Calculated properties

At the PBEsol level, tantalum-vacancy-assisted migration of tantalum-site cobalt in WC-type tantalum mononitride (path: the lowest for long-range travel within one plane) (remark: a rival form or path lies close; a doubtful electronic state; not checked against measurements) shows a migration barrier at a hydrostatic volume change of -1.5% of 3.050 eV, a migration barrier at a hydrostatic volume change of +1.5% of 2.830 eV, a migration barrier at -2% biaxial strain in the (001) plane of 3.197 eV, a migration barrier at +2% biaxial strain in the (001) plane of 2.591 eV, a migration barrier at -1% strain under uniaxial stress along [100] in the most favourable orientation of 2.891 eV and a migration barrier at +1% strain under uniaxial stress along [100] in the most favourable orientation of 2.846 eV.